HSE06-D3//r2SCAN+rVV10 gives 1,3-dimethylimidazol-2-ylidene adsorbed on dried amorphous SiO2, with strained, exposed Si and 1.4 free OH per nm² (undissociated, 0.69 molecules/nm²) (remark: the same calculation in r2SCAN+rVV10 missed its lab check; one small patch, and a learned potential made the glass; the surface is metastable, as it has a lower form) an adsorption energy E_ads (negative = exothermic) of -2.90 eV.